Simulation summary

crystal	space group	theory	DOS(E_F) (with SOC) [per eV per atom]
YbPt4Hg	F-43m	r²SCAN	1.59